- MgMoB4(112) [Immm, orthorhombic]: PET-MAD adsorption energy of whole N2 by a learned potential, which relaxed the structures -0.76 eV